{"formula": "monoclinic ordered TiSi0.875Ge0.125", "sg": "P2/m", "case": "+1.2% uniaxial strain along [100]", "xc": "AM05", "average DOS within approximately ±0.4 eV of the Fermi level [states/eV per atom]": 0.613}